DFT results

With DD-RSH-CAM with spin-orbit coupling, we obtain for In2TeS4 (No. 87) a calculated band-gap energy of 2.60 eV.